DFT results

[HSE06] TcBaN3 (space group Cmcm, orthorhombic): volume = 16.1 Å^3/atom
[HSE06] Al2Ga2Sc3N7 (space group R-3m, rhombohedral), lattice fixed to that of Sc3In2Al2N7: frequency of the lowest Γ-point optical mode (negative values denote imaginary frequencies) = -116.9 cm^-1
[MGGAC] Zn2CdBeSe4 (space group R3m, rhombohedral): hole effective mass (harmonic mean over directions) = 0.506 m_0
[r2SCAN+D4] Ga3AlPAsSb2 (space group Pm, monoclinic): formation enthalpy = -0.31 eV per atom
[r²SCAN] Cd4MgTe5 (space group Imm2): volume = 34.9 Å^3/atom
[r2SCAN+D3(BJ)] Sb2SSeTe (space group P2_1/m, monoclinic), +3% equibiaxial strain in (010): frequency of the lowest Γ-point optical mode (negative values denote imaginary frequencies) = 31.36 cm^-1
[LDA] CaS2 (space group I4/mcm, tetragonal): frequency of the lowest Γ-point optical mode (negative values denote imaginary frequencies) = 83.59 cm^-1
[HSE06] GaAlAg2Zr2 (space group P-6m2, hexagonal): calculated bandgap = 0.00 eV
[LDA] BiSbO4 (space group I4_1/a, tetragonal): hole effective mass (harmonic mean over directions) = 1.357 m_0
[r²SCAN] FeTaO4 (space group F222): net magnetization = 0.00 Bohr magnetons per atom
[TASK] As2S2Se (space group R-3m, rhombohedral): hole effective mass (harmonic mean over directions) = 0.561 m_0
[mBJ] HfSiO4 (space group I41/amd), -3% uniaxial strain along [110]: calculated bandgap = 7.09 eV [experimental value: unstrained HfSiO4 (amorphous): band gap = 6.0 eV]